Calculated properties

compound	space group	system	functional	remark	result
amorphous HfO2 with 6.7 F per nm²	-	reaction F* + SiMe3(NMe2) → NMe2* + SiMe3F (SiMe3(NMe2) = (dimethylamino)trimethylsilane), 1.19 nm² cell	r²SCAN+rVV10	this method missed its lab check on barriers; one patch of a glass that a learned potential made; the slab has a lower form	activation barrier from the adsorbed state 1.61 eV; apparent activation energy relative to the separated reactants 0.05 eV
Cu	Fm-3m	B step (close-packed, with a triangular microfacet) on the (111) surface, unreconstructed, one layer high	DFT-PBEsol	not checked against measurements; fitted to a few narrow terraces	prefactor A of the repulsive energy per unit length A/w² between steps a distance w apart 212 meV Å
amorphous WO3 with 4.1 OH per nm² (a model of tungsten's native oxide)	-	reaction Ru(acac)2(CO)2 → Ru(acac)(CO)2* + acac* (Ru(acac)2(CO)2 = bis(acetylacetonato)dicarbonylruthenium), 1.46 nm² cell, gas at 10 Pa	transition-state theory on optB88-vdW//r²SCAN+rVV10	r2SCAN+rVV10 missed its lab check on sticking probabilities; one patch of a glass that a learned potential made; the product can fall back, so it assumes a further step that takes 1 s; with estimated vibrations	base-10 logarithm of the per-site net rate in s⁻¹ at 150 °C, assuming no competing reactions -14.6; base-10 logarithm of the per-site net rate in s⁻¹ at 250 °C, assuming no competing reactions -13.5; base-10 logarithm of the per-site net rate in s⁻¹ at 350 °C, assuming no competing reactions -13.9; base-10 logarithm of the per-site net rate in s⁻¹ at 450 °C, assuming no competing reactions -14.2
the reaction C2H5* → CH3* + CH2* on Ir(111)	-	-	harmonic transition-state theory on RPBE//rev-vdW-DF2	-	log10 of the forward rate constant in s⁻¹ at 200 °C -3.0; log10 of the forward rate constant in s⁻¹ at 300 °C -0.1; log10 of the forward rate constant in s⁻¹ at 400 °C 1.9; log10 of the reverse rate constant in s⁻¹ at 300 °C, per site at unit coverages 0.6
pair of neutral Co and Y atoms in vacuum	-	lowest electronic state found, relative to the separate atoms	scalar-relativistic CCSD(T)	not checked against measurements	potential energy of interaction with the atoms 2 Å apart -1.671 eV
beta-trisilicon tetranitride	-	vacancy–vacancy defect pair (V_Si–V_N), charge 0, spin 1/2, on the N site with 3 Si at a mean 1.73 Å, about Cs symmetry	PBEsol on HSE06 geometries	-	total nitrogen spin population 0.96 electrons; total silicon spin population 0.04 electrons
a-InZnO (In:Zn = 1:5)	-	Zn atom (bonded to 4 O; 3.43 Å from the defect) (the higher in coupling of 2 such) at an O vacancy holding two H (charge 0; as two H on metals; the missing O was bonded to 3 In; nearest metals In at 2.0 Å, In at 2.3 Å, In at 2.8 Å, Zn at 3.5 Å and Zn at 3.6 Å)	HSE06 on r²SCAN geometries	such values missed their lab check; a learned potential made the glass	C_Q(⁶⁷Zn) 33.8 MHz
the gas-phase dissociation Hf(OMe) → Hf + OCH3	-	-	r²SCAN-D4//ωB97X-D3(BJ)	not checked against measurements; an atom's spin-orbit lowering may be too small	bond dissociation energy at 0 K 5.12 eV